Crystal; Space group; Method; Result
Hf3CoGe3; C2/m; r2SCAN; "first-neighbor distance r(Co–Ge) 2.31 angstrom; Ge–Ge nearest-neighbor distance 2.57 angstrom; first-neighbor distance r(Hf–Ge) 2.67 angstrom"
Cs₂ThPo₃; C2/m, No. 12; r2SCAN+rVV10; "first-neighbor distance r(Th–Po) 3.24 angstrom; first-neighbor distance r(Cs–Po) 3.68 angstrom"
Ba-Ag-Zn compound Ba₂Ag₇Zn₂; C2/m, No. 12; r2SCAN; "first-neighbor distance r(Ag–Zn) 2.67 angstrom; first-neighbor distance r(Ba–Ag) 3.36 angstrom"
KMgMnCl₅ (potassium magnesium manganese chloride); C2/c, No. 15; r2SCAN+U+rVV10; "first-neighbor distance r(Mn–Cl) 2.36 angstrom; first-neighbor distance r(Mg–Cl) 2.42 angstrom; first-neighbor distance r(K–Cl) 3.07 angstrom"
Pt-In-Sn compound Pt₉InSn₂; P4/mmm, No. 123; r2SCAN; "first-neighbor distance r(Pt–Sn) 2.82 angstrom; Pt–Pt nearest-neighbor distance 2.83 angstrom; first-neighbor distance r(Pt–In) 2.84 angstrom"
LuMnF₇ (lutetium manganese fluoride); P2₁/m, No. 11; r2SCAN+U; "first-neighbor distance r(Mn–F) 1.78 angstrom; first-neighbor distance r(Lu–F) 2.10 angstrom"
Sr₃In₂N₄ (strontium indium nitride); C2/c, No. 15; r2SCAN; "first-neighbor distance r(In–N) 2.17 angstrom; first-neighbor distance r(Sr–N) 2.57 angstrom"
K₂UAs₂Se₆; P-1, No. 2; r2SCAN+rVV10; "first-neighbor distance r(As–Se) 2.45 angstrom; first-neighbor distance r(U–Se) 2.83 angstrom; first-neighbor distance r(K–Se) 3.25 angstrom"
TlSn₂SbO₈; Cmmm, No. 65; r2SCAN; "first-neighbor distance r(Sb–O) 1.97 angstrom; first-neighbor distance r(Sn–O) 2.05 angstrom; first-neighbor distance r(Tl–O) 2.16 angstrom"
Ca₆Rh₅O₁₅ (calcium rhodium oxide); R32, No. 155; r2SCAN; "first-neighbor distance r(Rh–O) 2.00 angstrom; first-neighbor distance r(Ca–O) 2.31 angstrom"
Rb3KTc2O8; P-3m1; r2SCAN; "first-neighbor distance r(Tc–O) 1.74 angstrom; first-neighbor distance r(K–O) 2.62 angstrom; first-neighbor distance r(Rb–O) 2.69 angstrom"
Rb₂MgSnS₄ (rubidium magnesium tin sulfide); I-4, No. 82; r2SCAN+rVV10; "first-neighbor distance r(Sn–S) 2.40 angstrom; first-neighbor distance r(Mg–S) 2.44 angstrom; first-neighbor distance r(Rb–S) 3.22 angstrom"
Rb₂LiPBr₆; Fm-3m, No. 225; r2SCAN+rVV10; "first-neighbor distance r(P–Br) 2.56 angstrom; first-neighbor distance r(Li–Br) 2.69 angstrom; first-neighbor distance r(Rb–Br) 3.71 angstrom"
Fr₃Ca₂H₇ (francium calcium hydride); I4/mmm, No. 139; r2SCAN; "first-neighbor distance r(Ca–H) 2.28 angstrom; first-neighbor distance r(Fr–H) 3.26 angstrom"
CmOBr; P4/nmm, No. 129; r2SCAN+rVV10; "d_NN(Cm–O) 2.31 angstrom; d_NN(Cm–Br) 3.19 angstrom"
SrZnS₂ (strontium zinc sulfide); Pnma, No. 62; r2SCAN; "first-neighbor distance r(Zn–S) 2.24 angstrom; first-neighbor distance r(Sr–S) 2.95 angstrom"
Rb2MnZr2Se6; C2/m; r2SCAN+rVV10; "first-neighbor distance r(Zr–Se) 2.70 angstrom; first-neighbor distance r(Mn–Se) 2.72 angstrom; first-neighbor distance r(Rb–Se) 3.38 angstrom"
Lu-Ru compound LuRu; Pm-3m, No. 221; r2SCAN; first-neighbor distance r(Lu–Ru) 2.87 angstrom
Cs₃K₃PbI₈ (cesium potassium lead iodide); R-3m, No. 166; r2SCAN+rVV10; "first-neighbor distance r(Pb–I) 3.26 angstrom; first-neighbor distance r(K–I) 3.50 angstrom; first-neighbor distance r(Cs–I) 3.79 angstrom"
MgAu4; I4/m; r2SCAN; "Au–Au nearest-neighbor distance 2.88 angstrom; first-neighbor distance r(Mg–Au) 2.90 angstrom"
Na₃Np₂SbTe₆; C2/m, No. 12; r2SCAN+rVV10; "first-neighbor distance r(Sb–Te) 3.08 angstrom; first-neighbor distance r(Np–Te) 3.15 angstrom; first-neighbor distance r(Na–Te) 3.21 angstrom"
Ra₂CuCl₆ (radium copper chloride); P2₁/c, No. 14; r2SCAN+U+rVV10; "first-neighbor distance r(Cu–Cl) 2.30 angstrom; first-neighbor distance r(Ra–Cl) 3.19 angstrom"
Mg-Hf-Pt compound MgHf₂Pt₉; P4/mmm, No. 123; r2SCAN; "first-neighbor distance r(Hf–Pt) 2.78 angstrom; first-neighbor distance r(Mg–Pt) 2.80 angstrom; Pt–Pt nearest-neighbor distance 2.80 angstrom"
C19H16N2OS; P1; r2SCAN+rVV10; "first-neighbor distance r(H–O) 0.98 angstrom; first-neighbor distance r(H–N) 1.02 angstrom; first-neighbor distance r(C–H) 1.08 angstrom; first-neighbor distance r(C–N) 1.32 angstrom; C–C nearest-neighbor distance 1.37 angstrom; first-neighbor distance r(C–S) 1.68 angstrom"